VCs2TeSe2 (C2/m, monoclinic); r2SCAN+rVV10 shifted to the HSE06 gap; refractive index at 589 nm (along b): 2.12; refractive index at 589 nm (at 9° from a): 2.45; refractive index at 589 nm (nearly perpendicular to the ab plane): 2.76
TlGeRuO6 (P312, trigonal); r2SCAN; largest spin moment within a sphere: 1.48 μB